Calculated properties

InScS3, two-dimensional structure / DFT (LDA) / electron affinity (EA) 6.08 eV
GaInAsBi (#160) / AM05 / average volume per atom 30.1 A^3/atom